DFT results

Within PBE0, HgBe$_{2}$SSe$_{2}$ (Cmc2$_{1}$, no. 36) is found to have a calculated smallest direct gap of 3.534 eV, a shear modulus (Hill average) of 40.58 GPa, a Young's modulus (Hill average) of 102.8 GPa, a Poisson's ratio (Hill average) of 0.267, a longitudinal speed of sound in a polycrystal of 4.669 km/s and a transverse speed of sound in a polycrystal of 2.633 km/s. ordered Ge$_{0.5}$Si$_{0.5}$O$_{2}$ (I4$_{1}$md, no. 109) (uniaxially strained by +1% along [110]) was studied in GW (G0W0 from r2SCAN), where its calculated smallest direct gap equals 6.054 eV.